According to r2SCAN, Sr$_3$Ge$_2$Si$_2$ (Immm) has a reflectance dip wavelength of 650 nm and a dip reflectance of 26 %.
At the r2SCAN level, WCrIr$_2$ (I4/mmm) shows a reflectance dip wavelength of 610 nm and a dip reflectance of 57 %.
At the r2SCAN level, Sc$_4$CoIn$_3$ (P4/mmm) shows a reflectance dip wavelength of 620 nm and a dip reflectance of 47 %.
According to r2SCAN, La$_2$Pt$_3$Ga (Fmmm) has a reflectance dip wavelength of 500 nm and a dip reflectance of 43 %.
According to r2SCAN, LaMg$_5$P$_4$ (P$\bar{3}$m1) has a reflectance dip wavelength of 740 nm and a dip reflectance of 17 %.
According to r2SCAN, Sc$_2$ZnSi$_2$ (P4/mbm) has a reflectance dip wavelength of 570 nm and a dip reflectance of 46 %.
At the r2SCAN level, Ca$_3$Y$_5$S$_8$ (R$\bar{3}$m) shows a reflectance dip wavelength of 450 nm and a dip reflectance of 3 %.
According to r2SCAN, PdPt$_2$Sn$_4$ (R$\bar{3}$m) has a reflectance dip wavelength of 540 nm and a dip reflectance of 53 %.
At the r2SCAN level, Mg$_3$Sb (Pm$\bar{3}$m) shows a reflectance dip wavelength of 560 nm and a dip reflectance of 44 %.
According to r2SCAN, MgSn (Amm2) has a reflectance dip wavelength of 480 nm and a dip reflectance of 74 %.
At the r2SCAN level, Co2FeGa (P4/mmm) shows a reflectance dip wavelength of 740 nm and a dip reflectance of 51 %.
At the r2SCAN level, Sc$_6$Ir$_5$Ga (Immm) shows a reflectance dip wavelength of 430 nm and a dip reflectance of 31 %.
At the r2SCAN level, SrPt$_3$Si$_2$ (P6$_3$/mmc) shows a reflectance dip wavelength of 420 nm and a dip reflectance of 35 %.
At the r2SCAN level, CaNiGe$_2$ (Cmcm) shows a reflectance dip wavelength of 480 nm and a dip reflectance of 37 %.
According to r2SCAN, Ni$_2$AuSn$_4$ (R$\bar{3}$m) has a reflectance dip wavelength of 590 nm and a dip reflectance of 58 %.
According to r2SCAN, ZnGa$_{12}$Al$_6$ (R$\bar{3}$) has a reflectance dip wavelength of 420 nm and a dip reflectance of 76 %.
According to r2SCAN, BaAu$_6$Si$_2$ (P4/mmm) has a reflectance dip wavelength of 600 nm and a dip reflectance of 56 %.
At the r2SCAN level, ScZrPtCu (F$\bar{4}$3m) shows a reflectance dip wavelength of 420 nm and a dip reflectance of 28 %.
According to r2SCAN, Ca$_2$AgAu$_4$Si$_3$ (P$\bar{4}$m2) has a reflectance dip wavelength of 740 nm and a dip reflectance of 52 %.
At the r2SCAN level, Mg$_3$PtIn$_3$ (P6$_3$/mmc) shows a reflectance dip wavelength of 690 nm and a dip reflectance of 71 %.
At the r2SCAN level, Ba$_2$Rh$_4$InSn (P$\bar{3}$m1) shows a reflectance dip wavelength of 530 nm and a dip reflectance of 43 %.
According to r2SCAN, YCu$_2$Al$_5$ (Immm) has a reflectance dip wavelength of 650 nm and a dip reflectance of 59 %.
At the r2SCAN level, L12 Cu$_3$Zn shows a reflectance dip wavelength of 420 nm and a dip reflectance of 43 %.
At the r2SCAN level, LaNi2Ga2 (I4/mmm) shows a reflectance dip wavelength of 490 nm and a dip reflectance of 48 %.